{"formula": "hexagonal TiTaGeC", "sg": "P63mc", "xc": "r2SCAN meta-GGA", "bulk modulus K [GPa]": 192}
{"formula": "monoclinic chlorobenzoic acid", "sg": "P21", "xc": "r2SCAN+rVV10", "bulk modulus K [GPa]": 14}